[DFT-HSE06] Al2SbAs (space group P-4m2), interstitial W, an ordered alloy: d_min(W–Al), q = +2 = 2.71 Å, d_min(W–Al), q = +1 = 2.65 Å, d_min(W–Al), q = 0 = 2.64 Å
[ωB97M-V with measured sublimation enthalpies and rev-vdW-DF2's formation energy of the solid] reaction MoH2Cp2(g) + 2 SiH4(g) → MoSi2(s) + CpH(g) + 5/2 C2H2(g) + 9/2 H2(g) (remark: this method missed its lab check): heat of reaction at 298 K (ΔH) = 2.66 eV
[DFT-r2SCAN] initially clean Cu(111) with 1.5 O atoms added per nm², recoil ejection of CuO from the surface, kick along the outward normal to the group CuO as a whole with ligands that it shared with its neighbours, which has 9 Cu-Cu and 2 O-Cu bonds to the surface and whose Cu lies 1.09 Å below the highest atom, 0.66 nm² cell at 0 K: average Cu–Cu bond distance to the substrate before the kick = 2.56 Å, mean O–Cu anchoring bond length, pre-kick = 1.88 Å, d(Cu-O) within the group, prior to the kick = 1.88 Å, net Bader charge on the group before the kick = -0.75 e, q_Bader of the kicked Cu (before the kick) = 0.24 e, mean Bader charge on the bonded Cu neighbors before the kick = 0.06 e
[PBE0-D3(BJ) on r2SCAN+rVV10 geometries] amorphous Si2N2O network, reaction Si-O + CH3OH → Si-OCH3 + H-O of one molecule with one Si-O bond, attack on Si bonded to 1 O and 3 N, cleaving one typical 1.64 Å bond to O that bridges 2 Si at 114° (remark: a learned potential made the glass; the attacked bond doesn't fully break): computed zone-center band gap of the reacted supercell = 5.08 eV
[HSE06-D3(BJ)//r2SCAN+rVV10] β-Si3N4(0001) with NH2 at 6.0 × 10¹⁴ cm⁻² and NH at 6.0 × 10¹⁴ cm⁻², reaction N-H* + Si(OMe)4 → N-Si(OMe)3* + MeOH (first ligand exchange), simulation box cross-sectional area: 1.50 nm2 (remark: not checked against measurements): E_ads before reaction (negative = bound) = -0.72 eV, ΔE from infinitely separated reactants to infinitely separated products = -0.21 eV, net energy change from isolated reactants to isolated products at the most favorable site examined = -0.27 eV, E(adsorbed products before desorption) − E(separated reactants) = -0.37 eV, E_des of the gas-phase product = 0.16 eV
[DFT-r2SCAN] amorphous multicomponent oxide with In, Ga and Zn cations in a mole ratio of 3:2:1, O atom (bonded to 2 In, 1 Ga and 1 Zn; to 1 In, 1 Ga and 1 Zn without the defect; 3.67 Å from the defect) at interstitial H (charge +1; as a hydroxyl; nearest metals Ga at 2.5 Å, In at 2.7 Å, Zn at 2.8 Å, Ga at 3.1 Å and In at 3.1 Å) (remark: such values missed their lab check; a learned potential made the glass; includes a lasting rearrangement of the glass): C_Q(¹⁷O) = 1.98 MHz, electric-field-gradient (EFG) asymmetry η = 0.58
[HSE06 on r2SCAN geometries] amorphous In-Ga-O with In:Ga = 2:1, O atom (bonded to 3 In and 1 Ga; 2.96 Å from the defect) at an O vacancy (charge 0; the missing O was bonded to 2 In and 1 Ga; nearest metals In at 1.7 Å, Ga at 1.9 Å, In at 2.4 Å, In at 3.4 Å and In at 3.4 Å) (remark: such values missed their lab check; a learned potential made the glass; it may ionize in a larger cell): C_Q(¹⁷O) = 2.40 MHz
[ωB97X-D3(BJ)] gas-phase adduct of MoF5 with SiHCl3 preceding the silylation step that forms Mo(SiCl3)F4 and HF, calculated as a doublet: entropy change from the isolated reactants at 298 K and 1 bar = -161.3 J/(mol K), additional inter-reactant Mo–Cl bond distance = 2.69 Å, Mo-Cl Mayer bond order (extra bond between the reactants) = 0.40, Hirshfeld partial charge summed over the first reactant's atoms = -0.18 e, sum of atomic spin populations over the first reactant = 0.99